SevenNet-0+D3(BJ) (machine-learned potential) gives Cs2InAlBr2Cl4 (I4/mmm) (remark: doubtful: the cell and its end members may not have kept one structure) a mixing energy relative to Cs2InAlBr6 and Cs2InAlCl6 in the Fm-3m structure of 2.692 meV/atom.